First-principles data

Formula; Space group; System; Theory; Result
BaPbNb2O6; #99; +2% biaxial strain parallel to (001); PBEsol; "density of states within about 0.2 eV of the Fermi level 0.297 states/eV per atom; mean in-plane stress, positive in tension 6.720 GPa"
cubic Laves phase CaIr2; -; -; vdW-DF-cx; density of states within about 0.2 eV of the Fermi level 0.993 states/eV per atom
HfTaSiGe; #47; -; rSCAN; density of states within about 0.2 eV of the Fermi level 0.388 states/eV per atom
GeSbCl; #156; fixed SnSbCl cell; PBEsol; "density of states within about 0.2 eV of the Fermi level 0.306 states/eV per atom; mean Fermi velocity 3.946 10⁵ m/s"